DFT results

With r²SCAN, we obtain for YZrRh2 in P4/mmm a bandwidth of hyperbolic dispersion of 0.00 eV and a mean ε2 over 800–2500 nm (interband only, no Drude term) of 27.
With r²SCAN, we obtain for SnAg<sub>4</sub>Mg<sub>2</sub> in Immm an elastic tensor component C<sub>44</sub> of 22.2 GPa, an elastic tensor component C<sub>55</sub> of 22.8 GPa and an elastic tensor component C<sub>66</sub> of 34.6 GPa.